Computed values

Q: What does r2SCAN+rVV10 give for a free-standing HfO2 slab (parent phase: monoclinic P21/c, orientation: (-101), cation layers: 8) (O adatoms bound as peroxide, 1 per 35 Å² on each surface) (remark: not checked against measurements)?
A: The vertical distance from cation layer 1 to cation layer 2, counted from the surface and averaged over the upper and lower faces is 1.826 Å, the vertical distance from cation layer 2 to cation layer 3, counted from the surface and averaged over the upper and lower faces is 2.024 Å, the vertical distance from cation layer 3 to cation layer 4, counted from the surface and averaged over the upper and lower faces is 1.988 Å and the vertical distance from cation layer 4 to cation layer 5, counted from the surface and averaged over the upper and lower faces is 1.967 Å.

Q: What does r2SCAN+rVV10 give for a free-standing ZrO2 slab (parent phase: monoclinic P21/c, orientation: (011), cation layers: 8) (adsorbate density 1 HF/38 Å² on each face) (remark: not checked against measurements)?
A: The vertical distance from cation layer 1 to cation layer 2, counted from the surface and averaged over the upper and lower faces is 1.427 Å, the vertical distance from cation layer 2 to cation layer 3, counted from the surface and averaged over the upper and lower faces is 2.207 Å, the vertical distance from cation layer 3 to cation layer 4, counted from the surface and averaged over the upper and lower faces is 1.533 Å and the vertical distance from cation layer 4 to cation layer 5, counted from the surface and averaged over the upper and lower faces is 2.166 Å.

Task: estimate the r2SCAN+rVV10 result for a free-standing Hf0.5Zr0.5O2 slab (parent phase: monoclinic P21/c, orientation: (001), cation layers: 4) (ordered in alternate Hf and Zr planes, lattice relaxed in the film plane, areas from the initial cut, zero adsorbate coverage) (remark: not checked against measurements; the film left that phase as it relaxed, and what it became depends on the search).
Answer: vertical distance from cation layer 1 to cation layer 2, counted from the surface and averaged over the upper and lower faces 2.426 Å and vertical distance from cation layer 2 to cation layer 3, counted from the surface and averaged over the upper and lower faces 2.878 Å